DFT results

InGaZnO4 (amorphous, low density, 5.24 g/cm³), O atom (bonded to 2 In, 1 Ga and 1 Zn; 3.39 Å from the defect) at an O vacancy holding one H (charge -1; as H on metal; the missing O was bonded to 1 In, 1 Ga and 1 Zn; nearest metals Zn at 1.6 Å, Ga at 2.1 Å, In at 2.7 Å, In at 3.6 Å and In at 3.7 Å) by LAK on r2SCAN geometries (remark: such values missed their lab check; a learned potential made the glass; metals trap two of the electrons, and in HSE06 such forms are almost never as stable as charge +1; includes a lasting rearrangement of the glass) -> ¹⁷O NMR quadrupolar coupling parameter C_Q 2.27 MHz